Simulation summary

Si0.5Ge0.5(100)-(2×1), with one H on each dimer atom versus amorphous SiO2 with 4.1 OH per nm², initial uptake of HfCl4 after the inhibitor (dimethylamino)trimethylsilane (100 Pa; a layer with a one-molecule gap in each cell wherever it stays), partial pressure of the precursor: 10 Pa; transition-state theory on HSE06-D3(BJ)//r2SCAN+rVV10 (no better than guessing on published processes) (remark: r2SCAN+rVV10 missed its lab check on sticking probabilities; first steps on ideal surfaces, not a film's selectivity; one patch of a glass that a learned potential made; the limits are for a further step that takes 1 s or no time; the slab has a lower form; this approach missed its lab check on selectivity; uptake on SiO2 may be too high); lower bound on log10 S at 150 °C (S being the uptake rate on H-terminated SiGe divided by that on SiO2): -11.2; lower bound on log10 S at 250 °C (S being the uptake rate on H-terminated SiGe divided by that on SiO2): -8.9; high end of the range of log10 uptake rate ratios for H-capped SiGe over SiO2 at 150 °C: -8.9; high end of the range of log10 uptake rate ratios for H-capped SiGe over SiO2 at 250 °C: -7.2